{"compound": "orthorhombic Cs2AgBi", "space_group": "Cmme, #67", "method": "r2SCAN+rVV10", "density ρ [g/cm^3]": 5.51, "E_compound − E_competing phases [meV per atom]": 50, "cohesive energy [eV/atom]": 2.19}
{"compound": "monoclinic Pb2Cu(BO3)2", "space_group": "C2/m, #12", "method": "r2SCAN+rVV10", "B0 [GPa]": 79}
{"compound": "tetragonal He2NiFeF6", "space_group": "P4/mmm, #123", "method": "r2SCAN+U", "density ρ [g/cm^3]": 3.57, "E_compound − E_competing phases [meV per atom]": 65, "density of states at the Fermi energy [per eV per atom]": 0.10}
{"compound": "orthorhombic CaMnO2Cl", "space_group": "Cmcm, #63", "method": "r2SCAN+U", "ΔEf [eV/atom]": -2.51}
{"compound": "monoclinic Li4Fe6O11", "space_group": "C2, #5", "method": "r²SCAN", "total magnetic moment per atom [Bohr magnetons per atom]": 0.00}
{"compound": "orthorhombic Cs2CoSiO4", "space_group": "Cmc2_1, #36", "method": "r2SCAN+U", "density ρ [g/cm^3]": 4.66, "E_compound − E_competing phases [meV per atom]": -28}
{"compound": "BaMnCoP2", "space_group": "P4/nmm", "system": "double counting: fixed, kelvin: 600", "method": "PBEsol+DMFT at 600 K with a fixed double counting, paramagnetic", "Eg (DMFT, paramagnetic) [eV]": 0.0, "largest persistent on-site moment along one axis in the paramagnetic DMFT solution [Bohr magnetons]": 3.1, "maximum instantaneous local moment along a single axis (DMFT) [Bohr magnetons]": 3.39}
{"compound": "tetragonal La4Ti3O9S3", "space_group": "P4/nmm, #129", "method": "r2SCANh", "theoretical bandgap [eV]": 1.72}
{"compound": "Zr15O2", "space_group": "P-3", "method": "r²SCAN", "density ρ [g/cm^3]": 6.52, "cohesive energy [eV/atom]": 6.03, "density of states at the Fermi energy [per eV per atom]": 1.026}
{"compound": "B33 ZrNi", "space_group": "Cmcm, #63", "lab value": "cohesive energy = 5.88 eV per atom (B33 (CrB type))", "method": "r2SCAN+rVV10", "density ρ [g/cm^3]": 7.60, "E_compound − E_competing phases [meV per atom]": -65, "cohesive energy [eV/atom]": 5.90, "density of states at the Fermi energy [per eV per atom]": 0.48}
{"compound": "rutile-type ZrO2", "space_group": "P4_2/mnm, #136", "method": "HSE06", "total magnetic moment per atom [Bohr magnetons per atom]": 0.00}
{"compound": "cubic IrZn2In", "space_group": "Fm-3m, #225", "method": "r²SCAN", "volume [Å³/atom]": 15.4}
{"compound": "monoclinic MoCrB8", "space_group": "P2/m, #10", "method": "r²SCAN", "volume [Å³/atom]": 7.9}
{"compound": "CaFe3O5", "space_group": "Cmcm", "system": "double counting: following, kelvin: 600", "method": "PBEsol+DMFT at 600 K", "proportion of states on the magnetic ions at that gap's poorer edge [%]": 31}
{"compound": "rhombohedral Rb2CuInI6", "space_group": "R3, #146", "method": "r2SCAN+rVV10", "ΔEf [eV/atom]": -0.94}
{"compound": "LiBiCl4", "space_group": "Cmmm", "method": "HSE06", "theoretical minimum direct energy gap [eV]": 3.79}